[r2SCAN] stishovite (SiO2) (space group P42/mnm, #136), neutral silicon vacancy defect, 24-atom supercell (remark: doubtful: the moment doesn't fit the electron count, so bands are partly filled on this k-mesh): M_tot per cell = 3.807 μ_B, maximum atom-resolved spin moment = 0.377 μ_B
[LDA] Janus SnSSe, arsenic on the selenium site, dopant: As, 16.7% (remark: doubtful): M_tot per cell = 0.010 μ_B, maximum atom-resolved spin moment = 0.003 μ_B
[PBEsol] KCdSb (space group P4/nmm), neutral Cd vacancy, 24-atom cell (remark: doubtful: the moment doesn't fit the electron count, so bands are partly filled on this k-mesh): M_tot per cell = 0.663 μ_B, maximum atom-resolved spin moment = 0.045 μ_B
[PBE] theta-Al2O3 (space group C2/m), neutral Al vacancy (6-fold site), 30-atom cell: M_tot per cell = 3 μ_B, maximum atom-resolved spin moment = 0.312 μ_B
[LDA] GeYSbTe4, neutral antimony vacancy defect in a sheet, 28-atom supercell (remark: doubtful): M_tot per cell = 0.299 μ_B, maximum atom-resolved spin moment = 0.047 μ_B
[r²SCAN+D3(BJ)-ATM] Bi2SO5 (space group Aem2, #39), neutral bismuth vacancy defect (5-fold site), 32-atom supercell: M_tot per cell = 3 μ_B, maximum atom-resolved spin moment = 0.180 μ_B
[PBEsol] spinel ZnGa2O4, neutral gallium-on-zinc antisite defect, 28-atom supercell (remark: doubtful): M_tot per cell = 0.191 μ_B, maximum atom-resolved spin moment = 0.035 μ_B
[PBEsol] FePS3, neutral P-on-Fe antisite in a sheet, 30-atom cell: M_tot per cell = 1 μ_B, maximum atom-resolved spin moment = 0.080 μ_B